Computed values

RhKTe2 (R-3m) by DFT (LDA) => average volume per atom 27 Å^3/atom